Computed values

tetragonal GaAlSb2 (space group P-4m2, #115), strontium substitutional on aluminum, an ordered alloy by r2SCAN+rVV10 -> d_min(Sr–Sb), q = 0 3.05 Å, Sr displacement from the ideal lattice site, charge state 0 0.99 Å, d_min(Sr–Sb), q = -1 3.10 Å, Sr displacement from the ideal lattice site, charge state -1 1.03 Å